Crystal & Space group & Case & Method & Remark & Result \\
\hline
rubidium sodium phosphide Rb2NaP & P6_3/mmc & neutral vacant phosphorus site, 32-atom cell, from the pure elements & r2SCAN+D4 & - & defect formation enthalpy ΔH_f 2.95 eV \\
uranium copper arsenide UCuAs2 & P4/nmm & (100) surface, 5.9 Å film & LDA & - & work function Φ 4.09 eV \\
Co3PdNi2 & P4/mmm & (110) surface, 3.5 Å film & PBEsol+DMFT & - & largest persistent d-electron local moment in the paramagnet 1.794 μB; largest instantaneous d-shell magnetic moment 1.938 μB \\
TaCo2Al5 intermetallic & I4/mmm & - & HSE06 & doubtful: it includes the strain energy of another functional's geometry & enthalpy of formation -0.41 eV/atom \\
lithium iron chloride LiFeCl4 & I-4 & - & r2SCAN & - & average electron effective mass 6.41 m_e \\
HfTiGe2O8 & Imm2 & - & LDA & doubtful: it includes the strain energy of another functional's geometry & enthalpy of formation -2.78 eV/atom \\
Hg2SSe(110) surface & I-42d & 8.5 Å film & PBEsol & - & CBM depth below vacuum 4.78 eV \\
D019 Ir3Mo(0001) surface & - & 8.7 Å film & optB86b-vdW & - & electronic DOS in a window of about ±0.2 eV centered on the Fermi energy 0.797 states/eV per atom \\